Calculated properties

| crystal | symmetry | functional | remark | energy relative to the composition-weighted average of Ba2ZrTiO6 and Sr2ZrTiO6 in their P4/mmm forms [meV/atom] |
|---|---|---|---|---|
| BaSrZrTiO6 | Pmmm | PBE | doubtful: the cell and its end members may not have kept one structure | 2.121 |